Simulation summary

Li2MnFeO4 (C2/c) by DFT (r2SCAN) -> magnetic moment 0.1 μ_B/atom